- free-standing Hf0.5Zr0.5O2 slab (parent phase: polar orthorhombic Pca21, orientation: (100), cation layers: 6), P_s along c, interleaved Hf and Zr atomic layers, double-sided H2O adsorption, 3 per side per 26 Å² cell: LDA on r2SCAN+rVV10 geometries (remark: not checked against measurements) excess energy over the bulk monoclinic (P21/c) polymorph and free H2O molecules at 0 K -237.9 meV per cation, energy of the parent bulk crystal relative to the bulk monoclinic (P21/c) phase 43.3 meV per cation
- a free-standing (001) film of 8 cation layers cut from tetragonal (P42/nmc) ZrO2, indexed on a 3.6 × 3.6 × 5.2 Å cell, with 2 H2O taken up on each face per 26 Å² cell: HSE06 on r2SCAN+rVV10 geometries (remark: not checked against measurements; it may have no barrier to the lower form; only metastable) excess energy over the bulk monoclinic (P21/c) polymorph and free H2O molecules at 0 K 150.5 meV per cation